Calculated properties

[PBEsol] IrGe in P213, No. 198, on the lattice of CoGe (remark: without LO-TO splitting): top zone-centre optical mode = 332 1/cm
[PBEsol] TlBiTe2 in R3m, No. 160 (remark: without LO-TO splitting): top zone-centre optical mode = 117 1/cm
[r2SCAN] La2Pt2Hg in Immm, No. 71 (remark: doubtful: it relaxed to a cell whose proportions differ from the given one's by over 8%; without LO-TO splitting): top zone-centre optical mode = 140 1/cm
[r²SCAN+D3(BJ)] Bi4Sb2S3 in P-3m1, No. 164, +1.5% biaxial strain in the (0001) plane (remark: without LO-TO splitting): top zone-centre optical mode = 215 1/cm